Calculated properties

| Formula | Symmetry | Functional | Result |
|---|---|---|---|
| Ti3Ta3Al2C4 | P-3m1 | HSE06 hybrid DFT | formation enthalpy -0.83 eV per atom |
| K₄SnPbSe₂Te₂ | No. 6 | PET-OMat-S+D3(BJ) (machine-learned potential) | bulk modulus B0 15 GPa |